Calculated properties

Pb2GeCl6 (R-3m, no. 166); rVV10; bulk modulus 21 GPa
intermetallic VMnCoCu (Pmmm, no. 47); DFT (PBEsol) (remark: doubtful); bulk modulus 206 GPa
Pt2Ta2GeSi (Pmc2_1, no. 26); MACE-MPA-0 (machine-learned potential); bulk modulus 246 GPa
InGa3As2Bi2 (Pmm2); PET-OMat-S (machine-learned potential); bulk modulus 41 GPa
Ti4PdCu (P4/mmm); r2SCAN meta-GGA; bulk modulus 142 GPa
MgPbSeTe (Pmn2_1, no. 31); r2SCAN meta-GGA; bulk modulus 26 GPa
Mn3Co2 (C2/c); MACE-MPA-0 (machine-learned potential); bulk modulus 184 GPa
intermetallic CuAl5 (P-3m1, no. 164); MACE-MPA-0 (machine-learned potential); bulk modulus 86 GPa